layered perovskite Sr2RuO4 [I4/mmm], (100) surface, 3.8 Å film / PBEsol / surface energy 0.94 J/m2
MgHgZnS3 [Imm2], (010) surface, 6.0 Å film / PBEsol / surface energy 0.48 J/m2
hexagonal YAgAl [P-6m2], (11-20) face, 9.1 Å thick layer / HSE12s (remark: doubtful: it includes the strain energy of another functional's geometry) / surface energy 1.37 J/m2
antifluorite Mg2Ge [Fm-3m], (110) surface, 13.5 Å film / rSCAN (remark: doubtful: it includes the strain energy of another functional's geometry) / surface energy 0.85 J/m2
monoclinic CoCu2Al4 [Cm], (010) face, 5.5 Å thick layer / EAM (force field) / surface energy 1.43 J/m2
hexagonal CsVCl3 [P63/mmc], (11-20) face, 7.2 Å thick layer / HSEsol (remark: not the ground state; doubtful: it includes the strain energy of another functional's geometry) / surface energy 0.15 J/m2
La2YSc [R3m], (11-20) surface, 3.5 Å film / PBEsol / surface energy 1.11 J/m2
orthorhombic ordered La2AsTe0.5S0.5 [Imma], (110) face, 9.2 Å thick layer / r2SCAN / surface energy 0.56 J/m2
anatase TiO2 [I41/amd], (101) face, 7.0 Å thick layer / PBEsol / surface energy 0.52 J/m2; vs observed: TiO2 (anatase, I41/amd): mean surface energy 0.7 J/m²
SrSeO4 [P21/c], (001) surface, 6.9 Å film / mBEEF (remark: doubtful: it includes the strain energy of another functional's geometry) / surface energy 0.37 J/m2
Cd5SeTe4 [Imm2], (010) surface, 11.3 Å film / HISS (remark: doubtful: it includes the strain energy of another functional's geometry) / surface energy 0.30 J/m2
orthorhombic NbPtSi [Pnma], (010) face, 3.8 Å thick layer / LDA (remark: doubtful: it includes the strain energy of another functional's geometry) / surface energy 2.70 J/m2
rhombohedral Sc4Ir3Ag [R-3m], (11-20) face, 11.4 Å thick layer / vdW-DF3-opt2 (remark: doubtful: it includes the strain energy of another functional's geometry) / surface energy 1.69 J/m2
cubic InNiBi [F-43m], (110) face, 4.5 Å thick layer / r2SCAN / surface energy 0.61 J/m2
tetragonal Cd2GeSe4 [I-42m], (101) face, 21.0 Å thick layer / PET-MAD-S 1.6 (machine-learned potential) / surface energy 0.28 J/m2
trigonal HfZrCSb [P-3m1], (11-20) face, 5.1 Å thick layer / HSE06 (remark: doubtful: it includes the strain energy of another functional's geometry) / surface energy 1.85 J/m2